Calculated properties

Calculations on a thin (100)-oriented layer of zirconium cobalt phosphide (ZrCo$_2$P$_2$) (about 7 Å thick (on the ordered crystal's own axes), with Mn for the outermost Co) with PBEsol yield a work function of 4.46 eV. With HSE06, we obtain for a tetragonal Ba-Pt-Ga compound BaPtGa(100) slab (P4/nmm) (6.9 Å film) a work function of 2.81 eV. With PET-OMAD-S (machine-learned potential), we obtain for neutral $\mathrm{V_{Ag}}$ (site 1 of 5) in trigonal Ag-In compound Ag$_5$In$_3$ (P3m1) (32-atom cell, Ag-rich) a defect formation energy of 0.68 eV. Calculations on neutral $\mathrm{V_{Hf}}$ in trigonal hafnium zirconium palladium antimonide (Hf$_3$Zr$_3$PdSb$_2$) (P31m) (27-atom cell) with r²SCAN yield a density of states within about 0.4 eV of the Fermi level of 0.717 states/eV per atom. With PBEsol, we obtain for tetragonal barium lead calcium telluride (Ba$_3$PbCa$_4$Te$_8$) (I4/mmm) a mean electron mass of 0.38 electron masses. Calculations on the (001) surface of KTlCl4 (I41/a) (7.5 Å film) with PBEsol+D3(BJ) (remark: doubtful: it includes the strain energy of another functional's geometry) yield a surface energy of 0.26 J/m². Calculations on Ga3Al2N2Sb2P (Cm) with r²SCAN yield a density of 5.043 g/cm³, a mean distance to the nearest neighbour of 2.143 Å, a lattice constant a of 19.53 Å, a lattice constant b of 3.671 Å, a lattice constant c of 5.404 Å and a β of the conventional cell of 105.9 °. Calculations on $\mathrm{I_{Se}}$ (4-fold site) in orthorhombic copper(II) selenide (1 in 18) with HSE06 yield a substitution energy of 0.31 eV.